* rhombohedral double perovskite Ba2BiTaO6, Co-for-Bi substitution, 1 out of 4: r2SCAN+rVV10 (remark: doubtful) substitution energy 0.85 eV
* Ba2ScBiO6 (space group Fm-3m, No. 225), Hf-for-Bi substitution, 1 out of 4: HSE06 (remark: doubtful: it includes the strain energy of another functional's geometry) substitution energy -6.44 eV
* MgYGe (space group I4/mmm, No. 139), Sb-for-Ge substitution, 1 out of 10: PBEsol substitution energy -0.41 eV
* Ti3Ga2N (space group P4_132, No. 213), P-for-N substitution, 1 out of 4: LDA (remark: doubtful: it includes the strain energy of another functional's geometry) substitution energy 2.49 eV
* L12 Fe3Pt, Ge-for-Fe substitution, 1 out of 24: PET-OMat-S (machine-learned potential) substitution energy -0.32 eV
* Ta5WC6 (space group C2/m, No. 12), Si-for-C substitution (next to 4 Ta and 2 W), 1 out of 18: PBEsol (remark: doubtful) substitution energy 3.15 eV
* Sc2BiSe (space group R-3m, No. 166), Ta-for-Sc substitution, 1 out of 14: HSE06 substitution energy 3.07 eV
* Cd3AsI3 (space group Pm, No. 6), Zn-for-Cd substitution (site 3 of 3), 1 out of 12: HSE06 (remark: doubtful: it includes the strain energy of another functional's geometry) substitution energy -0.06 eV
* NbMoS2Se2 (space group P3m1, No. 156), Sb-for-Se substitution (next to 3 Nb), 1 out of 8: rev-vdW-DF2 substitution energy 1.47 eV
* Ba2LaTaO6 (space group R-3, No. 148), Zr-for-Ba substitution, 1 out of 8: PBEsol substitution energy 2.96 eV
* A15 Mo3Al (space group Pm-3n, No. 223), Li-for-Mo substitution, 1 out of 24: mBEEF (remark: doubtful: it includes the strain energy of another functional's geometry) substitution energy 1.99 eV
* VCo7 (space group P-6m2, No. 187), Fe-for-Co substitution (site 2 of 3), 1 out of 21: r²SCAN (remark: doubtful) substitution energy 0.10 eV
* Cu3Au-type Pt3In, Ni-for-Pt substitution, 1 out of 24: r2SCAN+rVV10 (remark: doubtful: it includes the strain energy of another functional's geometry) substitution energy 0.45 eV
* Bi3Te2S (space group P-3m1, No. 164), Ti-for-Bi substitution (next to 3 Bi), 1 out of 18: HSE06+D3(BJ) (remark: doubtful: it includes the strain energy of another functional's geometry) substitution energy 1.16 eV
* Mg3TiZn8 (space group P3m1), Cd substituting for Mg (next to 4 Mg and 12 Zn), 1 in 9: HSE06 substitution energy 0.22 eV
* Pd3Ni3In14 (space group R3m, No. 160), Pt-for-Ni substitution, 1 out of 6: HSE06 substitution energy -1.22 eV
* In2Ga2PSb3 (space group Amm2), Si substituting for Ga (next to 4 Sb), 1 in 8: SCAN+rVV10 (remark: doubtful: it includes the strain energy of another functional's geometry) substitution energy 0.95 eV
* SrWO4 (space group C2/c), Pt substituting for W, 1 in 4: r2SCAN+rVV10 substitution energy 10.97 eV
* Zr5P2Se4 (space group C2/m, No. 12), Pb-for-Zr substitution (site 1 of 3), 1 out of 15: rev-vdW-DF2 (remark: doubtful: it includes the strain energy of another functional's geometry) substitution energy 3.35 eV
* ZrNi2Si2 (space group I4/mmm), Ag substituting for Ni, 1 in 10: mBEEF (remark: doubtful: it includes the strain energy of another functional's geometry) substitution energy 1.99 eV
* ScCuSnS3 (space group P2_1/m, No. 11), Cd-for-Cu substitution, 1 out of 6: r2SCAN+rVV10+SOC (remark: doubtful: it includes the strain energy of another functional's geometry) substitution energy 1.37 eV
* Ga6AlAsSb6 (space group Imm2), Ge substituting for Sb (site 3 of 3), 1 in 12: PET-MAD-S 1.6 (machine-learned potential) substitution energy 0.57 eV
* Au12Ge (space group Im-3), Pd substituting for Au, 1 in 24: LDA (remark: doubtful: it includes the strain energy of another functional's geometry) substitution energy -0.40 eV
* orthorhombic-II HfO2, Fe-for-Hf substitution, 1 out of 8: HSE06 substitution energy 8.24 eV
* SrPdIn4 (space group P2_1/m, No. 11), Ni-for-Pd substitution, 1 out of 4: PBEsol substitution energy 0.84 eV
* MgCN2 (space group R-3m, No. 166), Mn-for-Mg substitution, 1 out of 8: r2SCAN+rVV10 substitution energy 1.81 eV
* ordered In0.75Ga0.25P0.5Sb0.5 (space group P1, No. 1), Zn-for-Ga substitution, 1 out of 4: LDA (remark: doubtful: it includes the strain energy of another functional's geometry) substitution energy 0.30 eV
* SnGe6Se3Te4 (space group Cm, No. 8), In-for-Sn substitution, 1 out of 4: optB88-vdW (remark: doubtful: it includes the strain energy of another functional's geometry) substitution energy 0.15 eV
* WAl12 (space group Im-3, No. 204), Rh-for-W substitution, 1 out of 4: r²SCAN (remark: doubtful) substitution energy -1.83 eV
* Sr2ZnAsBi (space group P-1, No. 2), Ca-for-Sr substitution (3-fold site), 1 out of 12: r2SCAN+SOC (remark: doubtful: it includes the strain energy of another functional's geometry) substitution energy 0.20 eV
* C15 TiCo2, Cd-for-Ti substitution, 1 out of 8: LDA (remark: doubtful: it includes the strain energy of another functional's geometry) substitution energy 1.52 eV
* Ta4WRu3 (space group I4/mmm, No. 139), Nb-for-Ta substitution, 1 out of 16: HSE06 substitution energy 0.26 eV